Simulation summary

## IrPd4In5 (Cmmm)
r²SCAN results
ΔH_f: -0.5 eV/atom

## Sr2CdS2F2 (P42/nmc)
r²SCAN results
ΔH_f: -2.7 eV/atom

## SiC53 (F-43m)
HSE results
ΔH_f: 0.1 eV/atom

## Lu3Si2 (P4/mbm)
r²SCAN results
ΔH_f: -0.7 eV/atom

## Sc(SH)S (R3m)
r²SCAN results
ΔH_f: -1.4 eV/atom

## gamma-lead orthovanadate
r²SCAN results
ΔH_f: -2.1 eV/atom
measured: Pb3V2O8 (P21/c): formation enthalpy = -2374 kJ/mol (298 K)

## Ta28O33 (Cmmm)
r²SCAN results
ΔH_f: -2.3 eV/atom

## MgGa2GeO6 (R3)
r²SCAN results
ΔH_f: -2.2 eV/atom